Calculated properties

crystal; case; theory; remark; result
Ga vacancy containing 3 extra H near the interface of an amorphous HfO2 film on amorphous InGa3Zn2O8; 3.0 Å into the amorphous InGa3Zn2O8 from interface 1; TASK; "one site in one model; includes a wider rearrangement of the stack; the same calculation in HSE06 missed its lab check"; transition level above valence band of amorphous InGa3Zn2O8 (+3/0) 0.61 eV
Mo on Ni's site in amorphous Ni50Zr50; mean over sites; RPBE on r²SCAN geometries; "not checked against measurements; a learned potential made the glass; only 2 sites gave a value"; substitution energy (against bulk Mo and bulk Ni) 1.38 eV
surface reaction CH3CHC(O)CHCHC(ads) + O(ads) → CH2CHC(O)CHCHC(ads) + OH(ads) on Rh(211); -; harmonic transition-state theory on RPBE//rev-vdW-DF2; -; "log10 of the forward rate constant in s⁻¹ (200 °C, per site at unit coverages) -2.5; log10 of the forward rate constant in s⁻¹ (300 °C, per site at unit coverages) 0.0; log10 of the forward rate constant in s⁻¹ (400 °C, per site at unit coverages) 1.8; log10 of the backward rate constant in s⁻¹ (300 °C, per site at unit coverages) -1.7"
3C-silicon carbide; substitutional F impurity at the C site (F_{C}), charge +3, no free-carrier scattering; r²SCAN + T-matrix and Boltzmann transport; "this method missed its lab check on dopants that give free carriers; the defect's scattering is probably a little low; rough, as it's largely extrapolated to long waves; rough, as a distortion around the defect is nearly unstable"; lattice thermal conductivity at 300 K (1e21 defects/cm³) 76.3 W/(m K)